Computed values

When GaI$_{3}$Sn (R-3, rhombohedral) is calculated with r2SCAN+rVV10, the bulk modulus is 16 GPa. We ran r2SCAN meta-GGA on CaO$_{5}$Sc$_{3}$ (Cmcm, orthorhombic) and found that its bulk modulus is 165 GPa. When Sc3AsSe3 (Pm-3m) is calculated with r2SCAN+rVV10, the bulk modulus is 83 GPa. When AsPd$_{8}$ (Cmmm, orthorhombic) is calculated with r2SCAN meta-GGA, the bulk modulus is 173 GPa. We ran r2SCAN+rVV10 on B$_{2}$CaIr$_{2}$ (Fddd, orthorhombic) and found that its bulk modulus is 192 GPa. We ran r2SCAN meta-GGA on Sb$_{3}$Ti$_{2}$Zn (R3m, rhombohedral) and found that its bulk modulus is 69 GPa. We ran r2SCAN+rVV10 on Mg3ZnSb2N6 (P21) and found that its bulk modulus is 133 GPa. We ran r2SCAN meta-GGA on Sc6GeS5 (C2/m) and found that its bulk modulus is 99 GPa. When Hf4ZnC2Bi2 (R3m) is calculated with r2SCAN meta-GGA, the bulk modulus is 63 GPa. When Ge$_{2}$H$_{2}$Si$_{5}$ (Pm, monoclinic) is calculated with r2SCAN+D4, the bulk modulus is 22 GPa. We ran r2SCAN meta-GGA on Ca3Mg4Si4 (Immm) and found that its bulk modulus is 55 GPa. We ran r2SCAN meta-GGA on I$_{3}$La$_{2}$O$_{3}$Sm (Cmme, orthorhombic) and found that its bulk modulus is 24 GPa.